Task: estimate the GGA-PBEsol result for Ti₂GaB₆ [R3̄m, no. 166].
Answer: bulk modulus K 230 GPa